Calculated properties

We ran r2SCAN on Cu3Sc [R-3m] and found that its reflectance (450 nm) is 44 %, its reflectance (550 nm) is 58 %, its reflectance (633 nm) is 61 % and its reflectance (650 nm) is 61 %.
When PtAg2Br5 [Cmcm] is calculated with r2SCAN+rVV10, the reflectance (450 nm) is 17 %, the reflectance (550 nm) is 23 %, the reflectance (633 nm) is 31 % and the reflectance (650 nm) is 31 %.
We ran r2SCAN on ZrSnTe [I4/mmm] and found that its reflectance (450 nm) is 47 %, its reflectance (550 nm) is 48 %, its reflectance (633 nm) is 53 % and its reflectance (650 nm) is 53 %.
We ran r2SCAN on Zn2CuPdSr [Imm2] and found that its reflectance (450 nm) is 59 %, its reflectance (550 nm) is 66 %, its reflectance (633 nm) is 73 % and its reflectance (650 nm) is 73 %.
We ran r2SCAN on BaPdGa2Ge [I4mm] and found that its reflectance (450 nm) is 54 %, its reflectance (550 nm) is 54 %, its reflectance (633 nm) is 55 % and its reflectance (650 nm) is 55 %.
When Al2ZnPd3 [P4/mmm] is calculated with r2SCAN, the reflectance (450 nm) is 28 %, the reflectance (550 nm) is 61 %, the reflectance (633 nm) is 83 % and the reflectance (650 nm) is 85 %.
When Co5WTi4 [P4/mmm] is calculated with r2SCAN, the reflectance (450 nm) is 53 %, the reflectance (550 nm) is 49 %, the reflectance (633 nm) is 49 % and the reflectance (650 nm) is 49 %.
We ran r2SCAN on LaMg11Zn [C2/m] and found that its reflectance (450 nm) is 75 %, its reflectance (550 nm) is 76 %, its reflectance (633 nm) is 78 % and its reflectance (650 nm) is 78 %.
We ran r2SCAN on Mg3Ir2Ga9 [Immm] and found that its reflectance (450 nm) is 58 %, its reflectance (550 nm) is 58 %, its reflectance (633 nm) is 60 % and its reflectance (650 nm) is 60 %.
We ran r2SCAN on Sn2AlGa2RhSc3 [Amm2] and found that its reflectance (450 nm) is 51 %, its reflectance (550 nm) is 47 %, its reflectance (633 nm) is 52 % and its reflectance (650 nm) is 53 %.
We ran r2SCAN on Al [Fm-3m] and found that its reflectance (450 nm) is 89 %, its reflectance (550 nm) is 89 %, its reflectance (633 nm) is 86 % and its reflectance (650 nm) is 84 %.
When Al3PtSr2 [P63/mmc] is calculated with r2SCAN, the reflectance (450 nm) is 51 %, the reflectance (550 nm) is 50 %, the reflectance (633 nm) is 48 % and the reflectance (650 nm) is 48 %.
We ran r2SCAN on Sn2Cu [I4/mcm] and found that its reflectance (450 nm) is 80 %, its reflectance (550 nm) is 82 %, its reflectance (633 nm) is 81 % and its reflectance (650 nm) is 81 %.
When AlYB4 [Cmmm] is calculated with r2SCAN, the reflectance (450 nm) is 44 %, the reflectance (550 nm) is 45 %, the reflectance (633 nm) is 49 % and the reflectance (650 nm) is 50 %.
When Sc6AsSe5 [C2/m] is calculated with r2SCAN, the reflectance (450 nm) is 16 %, the reflectance (550 nm) is 14 %, the reflectance (633 nm) is 39 % and the reflectance (650 nm) is 44 %.
We ran r2SCAN on SnGaAg [P4/nmm] and found that its reflectance (450 nm) is 80 %, its reflectance (550 nm) is 81 %, its reflectance (633 nm) is 80 % and its reflectance (650 nm) is 81 %.
When Cs2Gd2Bi2S [I4/mmm] is calculated with r2SCAN+rVV10, the reflectance (450 nm) is 31 %, the reflectance (550 nm) is 35 %, the reflectance (633 nm) is 29 % and the reflectance (650 nm) is 29 %.
When Mg4Sc [I4/m] is calculated with r2SCAN, the reflectance (450 nm) is 69 %, the reflectance (550 nm) is 61 %, the reflectance (633 nm) is 61 % and the reflectance (650 nm) is 61 %.
We ran r2SCAN+rVV10 on Bi3Pd4Sr2Sb [P-4m2] and found that its reflectance (450 nm) is 33 %, its reflectance (550 nm) is 44 %, its reflectance (633 nm) is 61 % and its reflectance (650 nm) is 62 %.
When TaZnAl [Amm2] is calculated with r2SCAN, the reflectance (450 nm) is 51 %, the reflectance (550 nm) is 52 %, the reflectance (633 nm) is 54 % and the reflectance (650 nm) is 54 %.
We ran r2SCAN on Pd4Te [P-421c] and found that its reflectance (450 nm) is 47 %, its reflectance (550 nm) is 51 %, its reflectance (633 nm) is 51 % and its reflectance (650 nm) is 52 %.
When Zn5Au3 [Cmmm] is calculated with r2SCAN, the reflectance (450 nm) is 74 %, the reflectance (550 nm) is 79 %, the reflectance (633 nm) is 80 % and the reflectance (650 nm) is 81 %.
When Pd6Sr2Ge [Fm-3m] is calculated with r2SCAN, the reflectance (450 nm) is 41 %, the reflectance (550 nm) is 51 %, the reflectance (633 nm) is 49 % and the reflectance (650 nm) is 48 %.
We ran r2SCAN on SnAuBa [Imm2] and found that its reflectance (450 nm) is 51 %, its reflectance (550 nm) is 52 %, its reflectance (633 nm) is 50 % and its reflectance (650 nm) is 49 %.
We ran r2SCAN on ZrLaGe [I4/mmm] and found that its reflectance (450 nm) is 42 %, its reflectance (550 nm) is 45 %, its reflectance (633 nm) is 48 % and its reflectance (650 nm) is 48 %.
When La8Ge3Te4S [R-3m] is calculated with r2SCAN+rVV10, the reflectance (450 nm) is 31 %, the reflectance (550 nm) is 30 %, the reflectance (633 nm) is 30 % and the reflectance (650 nm) is 30 %.
When Y5Sn11 [Immm] is calculated with r2SCAN, the reflectance (450 nm) is 60 %, the reflectance (550 nm) is 60 %, the reflectance (633 nm) is 64 % and the reflectance (650 nm) is 64 %.
We ran r2SCAN on CaAu3Si2 [C2/m] and found that its reflectance (450 nm) is 48 %, its reflectance (550 nm) is 54 %, its reflectance (633 nm) is 58 % and its reflectance (650 nm) is 59 %.
When InMg [Cm] is calculated with r2SCAN, the reflectance (450 nm) is 88 %, the reflectance (550 nm) is 88 %, the reflectance (633 nm) is 88 % and the reflectance (650 nm) is 88 %.
When Au6CaSr5 [Immm] is calculated with r2SCAN, the reflectance (450 nm) is 23 %, the reflectance (550 nm) is 42 %, the reflectance (633 nm) is 58 % and the reflectance (650 nm) is 60 %.
When ZnTiZr4 [Cmmm] is calculated with r2SCAN, the reflectance (450 nm) is 57 %, the reflectance (550 nm) is 59 %, the reflectance (633 nm) is 60 % and the reflectance (650 nm) is 60 %.
We ran r2SCAN on Sc6As3SeS2 [C2/m] and found that its reflectance (450 nm) is 32 %, its reflectance (550 nm) is 28 %, its reflectance (633 nm) is 25 % and its reflectance (650 nm) is 24 %.